First-principles data

## beta-TaNO (space group P21/c), (001) surface, 10.1 Å film
PBE results
electron affinity: 5.04 eV

## BN (space group Fmm2), sheet, 4 layers
HSE06@PBE results
electron affinity: 1.52 eV
measured: BN (cubic, F-43m): electron affinity -0.3 eV

## (11-20)-oriented CdClHO surface (space group P63mc, hexagonal), 5.5 Å thick film
r²SCAN+rVV10 results
electron affinity: 4.17 eV

## (11-20)-oriented beta-NaS surface, 11.2 Å thick film
HSE06@PBE results
electron affinity: 2.50 eV

## Janus SSeSn (space group P3m1, trigonal), sheet, 4 layers thick
PBEsol+D3 results
remark: doubtful
electron affinity: 5.72 eV

## HfSiO4 (space group P-421m), (100) surface, 4.5 Å film
revTPSS results
electron affinity: 2.96 eV

## (11-20)-oriented ilmenite-type MgO3Sn surface (space group R-3, rhombohedral), 5.3 Å thick film
HSE06 results
electron affinity: 4.41 eV

## diamond (C), (111) surface, H-terminated 4.1 Å slab
rev-vdW-DF2 results
electron affinity: 1.59 eV